Relaxed structures from a DFT study of Se on Si's site at the Lomer edge dislocation in Si (Fd-3m)

They can include metastable forms and reference structures, such as a clean host or a free molecule. Learned potentials proposed many of the starting structures, and made any amorphous part.

The defect in the dipole's cell (SeSi559, charge -2), relaxed in r2SCAN:
560
Lattice="19.118 -19.3038 -1.9265 19.1181 19.3038 1.9234 0 0 15.3992" pbc="T T T"
Si 19.211 -17.246 0
Si 21.227 -15.861 -0.002
Si 17.396 -15.844 -0.001
Si 15.895 -11.689 -0.001
Si 19.637 -11.737 -0.002
Si 23.483 -11.723 -0.003
Si 12.126 -11.567 0.001
Si 25.461 -10.353 -0.003
Si 14.05 -10.302 0
Si 17.785 -10.324 -0.002
Si 21.562 -10.34 -0.003
Si 8.283 -6.476 0.001
Si 12.123 -6.475 0
Si 15.833 -6.311 0
Si 19.535 -6.196 0
Si 23.402 -6.149 -0.012
Si 31.314 -6.064 0.025
Si 27.389 -5.998 -0.021
Si 10.203 -5.24 0
Si 6.501 -5.025 0
Si 13.905 -5.022 0
Si 17.583 -4.812 -0.001
Si 21.391 -4.794 -0.002
Si 25.299 -4.71 -0.006
Si 33.366 -4.746 -0.001
Si 29.41 -4.592 -0.019
Si 9.012 -1.243 -0.001
Si 11.393 -1.24 0
Si 5.426 -0.762 0.001
Si 14.973 -0.759 0
Si 1.56 -0.706 0.002
Si 18.812 -0.703 0.003
Si 22.637 -0.658 0.017
Si 35.93 -0.667 -0.001
Si 31.996 -0.568 -0.012
Si 26.483 -0.418 0.1
Si 18.858 -18.591 1.924
Si 17.586 -14.487 1.923
Si 21.406 -14.489 1.923
Si 19.538 -13.105 1.923
Si 23.408 -13.127 1.922
Si 15.821 -13.006 1.922
Si 10.199 -9.02 1.926
Si 14.054 -9.018 1.926
Si 17.788 -8.988 1.924
Si 21.564 -8.946 1.919
Si 25.465 -8.912 1.917
Si 29.32 -8.912 1.922
Si 8.268 -7.753 1.926
Si 12.131 -7.752 1.925
Si 15.897 -7.627 1.925
Si 19.634 -7.564 1.924
Si 23.485 -7.556 1.917
Si 27.393 -7.454 1.908
Si 10.204 -3.992 1.925
Si 6.593 -3.722 1.925
Si 13.815 -3.719 1.924
Si 17.391 -3.456 1.924
Si 21.2 -3.431 1.925
Si 25.136 -3.333 1.926
Si 33.478 -3.345 1.922
Si 29.327 -3.117 1.895
Si 8.514 -2.477 1.924
Si 11.891 -2.476 1.925
Si 4.998 -2.096 1.925
Si 15.411 -2.094 1.923
Si 19.197 -2.047 1.923
Si 23.04 -2.018 1.926
Si 35.582 -2.019 1.923
Si 27.038 -1.907 1.901
Si 31.58 -1.898 1.92
Si 7.951 1.902 1.925
Si 12.444 1.903 1.925
Si 3.951 2.027 1.925
Si 16.423 2.035 1.926
Si 20.26 2.068 1.932
Si 34.528 2.094 1.922
Si 30.986 2.446 1.91
Si 27.596 2.45 1.917
Si 10.2 3.121 1.925
Si 6.056 3.349 1.924
Si 14.334 3.355 1.925
Si 18.263 3.449 1.927
Si 22.06 3.487 1.935
Si 25.677 3.709 1.922
Si 32.911 3.699 1.917
Si 29.296 3.963 1.913
Si 8.265 7.495 1.924
Si 12.128 7.493 1.925
Si 16.028 7.575 1.925
Si 19.864 7.572 1.927
Si 23.606 7.62 1.926
Si 27.378 7.739 1.924
Si 10.2 8.941 1.924
Si 14.058 8.939 1.927
Si 17.946 8.964 1.926
Si 21.717 8.984 1.925
Si 25.454 9.003 1.924
Si 29.312 9.003 1.923
Si 23.693 12.991 1.925
Si 16.13 13.133 1.931
Si 19.992 13.106 1.927
Si 18.133 14.496 1.926
Si 21.943 14.487 1.924
Si 24.031 2.134 1.955
Si 19.208 -17.246 3.849
Si 21.226 -15.861 3.848
Si 17.395 -15.843 3.849
Si 15.893 -11.693 3.849
Si 19.638 -11.735 3.847
Si 23.484 -11.721 3.845
Si 12.122 -11.577 3.85
Si 14.046 -10.308 3.85
Si 17.783 -10.326 3.849
Si 21.563 -10.338 3.845
Si 25.462 -10.349 3.844
Si 8.281 -6.475 3.85
Si 12.123 -6.474 3.849
Si 15.835 -6.309 3.849
Si 19.538 -6.196 3.848
Si 23.4 -6.163 3.847
Si 27.355 -6.027 3.843
Si 31.278 -6.037 3.845
Si 10.202 -5.24 3.849
Si 6.498 -5.024 3.85
Si 13.906 -5.022 3.849
Si 17.588 -4.813 3.848
Si 21.399 -4.8 3.848
Si 25.291 -4.735 3.847
Si 33.34 -4.739 3.848
Si 29.316 -4.563 3.84
Si 9.013 -1.242 3.849
Si 11.396 -1.24 3.85
Si 14.983 -0.761 3.848
Si 18.837 -0.709 3.85
Si 35.913 -0.667 3.849
Si 26.635 -0.55 3.839
Si 31.966 -0.552 3.847
Si 7.557 0.549 3.849
Si 12.849 0.554 3.849
Si 3.614 0.672 3.85
Si 16.782 0.685 3.849
Si 20.64 0.721 3.848
Si 24.495 0.768 3.849
Si 34.102 0.762 3.848
Si 28.108 1.225 3.845
Si 30.494 1.227 3.847
Si 10.196 4.585 3.849
Si 6.181 4.749 3.849
Si 25.597 5.013 3.848
Si 33.01 5.005 3.844
Si 29.302 5.214 3.842
Si 8.24 6.049 3.849
Si 12.155 6.05 3.85
Si 23.667 6.302 3.848
Si 27.385 6.458 3.847
Si 31.224 6.452 3.845
Si 23.619 11.677 3.85
Si 22.129 15.845 3.849
Si 20.321 17.253 3.849
Si 5.422 -0.762 3.85
Si 1.551 -0.707 3.851
Si 22.694 -0.675 3.852
Si 14.207 4.752 3.85
Si 18.089 4.816 3.851
Si 21.894 4.831 3.859
Si 16.098 6.178 3.852
Si 19.95 6.209 3.854
Si 21.728 10.318 3.851
Si 25.462 10.288 3.85
Si 14.072 10.355 3.864
Si 17.956 10.352 3.852
Si 16.043 11.734 3.854
Si 19.885 11.74 3.852
Si 12.163 11.798 3.863
Si 18.304 15.869 3.85
Si 18.859 -18.591 5.773
Si 17.587 -14.486 5.773
Si 21.408 -14.488 5.772
Si 19.54 -13.103 5.772
Si 23.409 -13.124 5.772
Si 15.822 -13.006 5.776
Si 10.198 -9.019 5.774
Si 14.053 -9.017 5.772
Si 17.788 -8.987 5.773
Si 21.561 -8.95 5.772
Si 25.458 -8.92 5.773
Si 29.314 -8.913 5.773
Si 8.267 -7.752 5.774
Si 12.13 -7.752 5.774
Si 15.897 -7.626 5.773
Si 19.634 -7.564 5.773
Si 23.479 -7.564 5.772
Si 27.385 -7.47 5.773
Si 10.204 -3.992 5.774
Si 6.592 -3.721 5.774
Si 13.816 -3.719 5.774
Si 17.396 -3.457 5.773
Si 21.211 -3.432 5.773
Si 25.152 -3.34 5.773
Si 33.467 -3.343 5.774
Si 29.311 -3.111 5.774
Si 8.515 -2.477 5.774
Si 11.892 -2.476 5.774
Si 4.995 -2.097 5.775
Si 15.414 -2.095 5.773
Si 19.205 -2.051 5.773
Si 23.056 -2.026 5.773
Si 35.575 -2.021 5.773
Si 27.051 -1.903 5.773
Si 31.57 -1.898 5.774
Si 7.95 1.901 5.774
Si 12.447 1.901 5.774
Si 3.949 2.027 5.774
Si 16.43 2.032 5.773
Si 20.277 2.058 5.772
Si 24.071 2.101 5.773
Si 34.526 2.096 5.773
Si 27.608 2.462 5.773
Si 30.992 2.463 5.774
Si 10.201 3.12 5.774
Si 6.055 3.349 5.773
Si 14.337 3.354 5.774
Si 18.275 3.442 5.772
Si 22.088 3.463 5.773
Si 25.685 3.708 5.773
Si 32.917 3.708 5.773
Si 29.301 3.975 5.774
Si 8.264 7.496 5.774
Si 12.127 7.493 5.775
Si 16.031 7.569 5.781
Si 19.862 7.576 5.775
Si 23.61 7.616 5.774
Si 27.381 7.733 5.774
Si 10.197 8.943 5.773
Si 14.064 8.93 5.784
Si 17.944 8.965 5.776
Si 21.721 8.98 5.774
Si 25.457 9 5.774
Si 29.313 9 5.773
Si 23.688 12.993 5.774
Si 16.114 13.139 5.776
Si 19.981 13.11 5.775
Si 18.117 14.499 5.775
Si 21.935 14.488 5.774
Si 19.211 -17.246 7.697
Si 21.227 -15.86 7.696
Si 17.396 -15.843 7.697
Si 15.895 -11.689 7.7
Si 19.639 -11.735 7.699
Si 23.484 -11.721 7.699
Si 12.126 -11.568 7.699
Si 14.05 -10.302 7.698
Si 17.785 -10.324 7.698
Si 21.564 -10.338 7.699
Si 25.463 -10.35 7.701
Si 8.281 -6.475 7.699
Si 12.123 -6.474 7.698
Si 15.834 -6.31 7.698
Si 19.538 -6.196 7.697
Si 23.399 -6.163 7.698
Si 27.355 -6.027 7.703
Si 31.278 -6.037 7.703
Si 10.202 -5.24 7.699
Si 6.498 -5.025 7.699
Si 13.906 -5.022 7.698
Si 17.587 -4.813 7.698
Si 21.399 -4.8 7.698
Si 25.291 -4.735 7.699
Si 33.34 -4.739 7.7
Si 29.316 -4.563 7.709
Si 9.013 -1.242 7.698
Si 11.396 -1.24 7.699
Si 5.422 -0.762 7.699
Si 14.982 -0.761 7.697
Si 1.551 -0.707 7.7
Si 18.836 -0.709 7.697
Si 22.694 -0.675 7.694
Si 35.913 -0.667 7.698
Si 26.635 -0.55 7.708
Si 31.966 -0.552 7.7
Si 7.557 0.549 7.699
Si 12.849 0.554 7.698
Si 3.615 0.672 7.699
Si 16.781 0.685 7.697
Si 20.638 0.721 7.697
Si 24.494 0.768 7.697
Si 34.101 0.762 7.697
Si 28.108 1.226 7.701
Si 30.494 1.227 7.701
Si 10.196 4.584 7.698
Si 6.181 4.749 7.698
Si 14.207 4.751 7.698
Si 18.094 4.809 7.696
Si 21.895 4.83 7.688
Si 25.598 5.012 7.699
Si 33.01 5.005 7.703
Si 29.303 5.213 7.705
Si 8.24 6.048 7.698
Si 12.154 6.049 7.698
Si 16.106 6.166 7.698
Si 19.951 6.207 7.693
Si 23.668 6.301 7.698
Si 27.386 6.457 7.7
Si 31.225 6.452 7.702
Si 21.724 10.32 7.697
Si 25.46 10.288 7.697
Si 14.055 10.375 7.7
Si 17.95 10.355 7.7
Si 16.035 11.74 7.7
Si 19.88 11.742 7.698
Si 23.617 11.678 7.697
Si 12.134 11.83 7.7
Si 22.126 15.845 7.699
Si 18.299 15.869 7.7
Si 20.317 17.252 7.699
Si 18.867 -18.59 9.621
Si 17.586 -14.487 9.623
Si 21.406 -14.49 9.622
Si 19.538 -13.105 9.623
Si 23.407 -13.127 9.622
Si 15.823 -13.004 9.625
Si 10.199 -9.018 9.624
Si 14.054 -9.016 9.623
Si 17.788 -8.987 9.623
Si 21.564 -8.946 9.626
Si 25.465 -8.912 9.629
Si 29.32 -8.913 9.624
Si 8.267 -7.752 9.623
Si 12.13 -7.752 9.623
Si 15.898 -7.625 9.623
Si 19.634 -7.564 9.622
Si 23.484 -7.556 9.628
Si 27.393 -7.455 9.638
Si 10.203 -3.992 9.624
Si 6.593 -3.722 9.623
Si 13.815 -3.719 9.623
Si 17.391 -3.457 9.622
Si 21.2 -3.43 9.621
Si 25.135 -3.333 9.62
Si 33.478 -3.345 9.626
Si 8.514 -2.477 9.623
Si 11.891 -2.476 9.624
Si 4.998 -2.097 9.624
Si 15.41 -2.093 9.623
Si 19.196 -2.047 9.623
Si 23.039 -2.018 9.62
Si 35.582 -2.02 9.623
Si 27.038 -1.907 9.645
Si 31.58 -1.899 9.628
Si 7.95 1.902 9.623
Si 12.444 1.902 9.623
Si 3.951 2.028 9.623
Si 16.423 2.035 9.62
Si 20.261 2.066 9.616
Si 24.03 2.134 9.591
Si 34.529 2.094 9.623
Si 30.985 2.446 9.638
Si 27.596 2.451 9.63
Si 10.2 3.121 9.623
Si 6.055 3.35 9.623
Si 14.333 3.355 9.623
Si 18.265 3.447 9.622
Si 22.06 3.486 9.612
Si 25.677 3.708 9.625
Si 32.911 3.699 9.629
Si 29.296 3.964 9.634
Si 8.264 7.495 9.624
Si 12.127 7.492 9.623
Si 16.032 7.567 9.617
Si 19.864 7.57 9.619
Si 23.606 7.62 9.62
Si 27.378 7.738 9.622
Si 10.197 8.943 9.626
Si 14.064 8.929 9.615
Si 17.946 8.961 9.621
Si 21.718 8.982 9.621
Si 25.454 9.003 9.622
Si 29.312 9.003 9.622
Si 23.688 12.992 9.622
Si 16.114 13.139 9.625
Si 19.982 13.109 9.623
Si 18.118 14.498 9.624
Si 21.935 14.487 9.623
Si 29.328 -3.118 9.654
Si 26.484 -0.416 11.444
Si 19.21 -17.247 11.548
Si 21.226 -15.862 11.547
Si 17.395 -15.844 11.548
Si 15.895 -11.688 11.549
Si 19.637 -11.737 11.548
Si 23.483 -11.723 11.547
Si 12.125 -11.567 11.549
Si 25.461 -10.353 11.548
Si 14.049 -10.302 11.549
Si 17.785 -10.323 11.548
Si 21.562 -10.34 11.548
Si 8.283 -6.476 11.549
Si 12.123 -6.475 11.548
Si 15.833 -6.31 11.548
Si 19.535 -6.196 11.546
Si 31.315 -6.065 11.522
Si 10.203 -5.24 11.548
Si 6.501 -5.025 11.548
Si 13.905 -5.022 11.548
Si 17.584 -4.811 11.548
Si 21.391 -4.794 11.548
Si 33.367 -4.747 11.548
Si 9.012 -1.243 11.548
Si 11.393 -1.24 11.548
Si 5.426 -0.762 11.548
Si 14.973 -0.759 11.547
Si 1.56 -0.706 11.549
Si 18.812 -0.704 11.544
Si 22.638 -0.659 11.53
Si 35.931 -0.667 11.547
Si 7.559 0.55 11.548
Si 12.843 0.556 11.548
Si 3.619 0.673 11.548
Si 16.768 0.69 11.546
Si 20.606 0.735 11.543
Si 24.396 0.831 11.525
Si 34.113 0.759 11.547
Si 10.196 4.584 11.548
Si 6.181 4.749 11.548
Si 14.205 4.752 11.548
Si 18.086 4.816 11.547
Si 21.891 4.833 11.543
Si 25.59 5.021 11.545
Si 33.011 5.008 11.55
Si 29.304 5.228 11.548
Si 8.24 6.048 11.548
Si 12.154 6.05 11.548
Si 16.097 6.178 11.547
Si 19.947 6.21 11.546
Si 23.661 6.308 11.546
Si 27.381 6.463 11.548
Si 31.228 6.46 11.547
Si 17.957 10.35 11.545
Si 21.727 10.317 11.546
Si 25.461 10.288 11.547
Si 14.072 10.354 11.536
Si 16.044 11.732 11.545
Si 19.885 11.739 11.547
Si 23.618 11.677 11.546
Si 12.163 11.798 11.538
Si 22.13 15.845 11.548
Si 18.305 15.869 11.549
Si 20.321 17.253 11.548
Si 23.401 -6.149 11.557
Si 27.389 -5.998 11.568
Si 25.299 -4.709 11.552
Si 29.41 -4.592 11.568
Si 31.996 -0.568 11.56
Si 28.101 1.228 11.576
Si 30.495 1.195 11.563
Si 18.867 -18.59 13.475
Si 17.586 -14.487 13.473
Si 21.406 -14.49 13.472
Si 19.538 -13.106 13.472
Si 23.407 -13.127 13.472
Si 15.823 -13.005 13.473
Si 10.198 -9.018 13.474
Si 14.054 -9.015 13.474
Si 17.788 -8.985 13.473
Si 21.562 -8.948 13.472
Si 25.462 -8.916 13.472
Si 29.321 -8.912 13.473
Si 8.267 -7.752 13.474
Si 12.13 -7.751 13.474
Si 15.898 -7.625 13.473
Si 19.634 -7.562 13.473
Si 23.482 -7.56 13.472
Si 27.39 -7.464 13.473
Si 10.203 -3.994 13.474
Si 6.6 -3.724 13.474
Si 13.806 -3.721 13.474
Si 17.366 -3.458 13.473
Si 21.135 -3.435 13.472
Si 33.597 -3.358 13.473
Si 24.903 -3.34 13.473
Si 29.668 -3.219 13.474
Si 8.518 -2.478 13.473
Si 11.887 -2.476 13.474
Si 5.01 -2.096 13.474
Si 15.395 -2.093 13.473
Si 19.157 -2.04 13.473
Si 22.923 -1.985 13.474
Si 31.731 -1.96 13.474
Si 35.655 -2.027 13.473
Se 26.732 -1.752 13.473
Si 7.951 1.901 13.473
Si 12.442 1.903 13.474
Si 3.951 2.027 13.474
Si 16.421 2.035 13.473
Si 20.258 2.069 13.473
Si 24.03 2.138 13.474
Si 34.527 2.094 13.472
Si 27.595 2.491 13.473
Si 30.982 2.456 13.474
Si 10.2 3.121 13.473
Si 6.056 3.349 13.473
Si 14.332 3.355 13.473
Si 18.261 3.451 13.473
Si 22.058 3.488 13.473
Si 25.666 3.724 13.473
Si 32.912 3.702 13.473
Si 29.303 3.985 13.474
Si 8.265 7.495 13.474
Si 12.128 7.493 13.474
Si 16.028 7.575 13.474
Si 19.862 7.572 13.473
Si 23.605 7.62 13.473
Si 27.377 7.739 13.473
Si 10.2 8.941 13.475
Si 14.058 8.939 13.473
Si 17.945 8.965 13.473
Si 21.717 8.983 13.473
Si 25.453 9.004 13.473
Si 29.311 9.003 13.473
Si 23.692 12.991 13.472
Si 16.131 13.132 13.469
Si 19.992 13.106 13.471
Si 18.133 14.496 13.473
Si 21.943 14.487 13.473
Si 7.559 0.55 15.399
Si 12.843 0.556 15.399
Si 3.619 0.673 15.4
Si 16.767 0.69 15.399
Si 20.605 0.736 15.403
Si 24.395 0.83 15.421
Si 34.113 0.759 15.398
Si 28.1 1.227 15.37
Si 30.495 1.195 15.385
Si 10.196 4.584 15.399
Si 6.181 4.749 15.398
Si 14.206 4.751 15.399
Si 18.087 4.815 15.4
Si 21.891 4.834 15.403
Si 25.59 5.021 15.402
Si 33.011 5.008 15.396
Si 29.304 5.229 15.4
Si 8.24 6.048 15.399
Si 12.155 6.05 15.399
Si 16.098 6.177 15.4
Si 19.947 6.211 15.399
Si 23.661 6.308 15.4
Si 27.382 6.463 15.398
Si 31.229 6.46 15.399
Si 21.726 10.319 15.398
Si 25.46 10.289 15.398
Si 14.06 10.373 15.4
Si 17.955 10.352 15.4
Si 16.042 11.738 15.4
Si 19.883 11.742 15.399
Si 23.618 11.678 15.398
Si 12.147 11.827 15.4
Si 22.151 15.842 15.398
Si 18.359 15.861 15.399
Si 20.351 17.251 15.398
